r²SCAN gives rutile-type calcium bromide(001) surface (6.6-Å-thick slab) an electron affinity χ of 1.7 eV.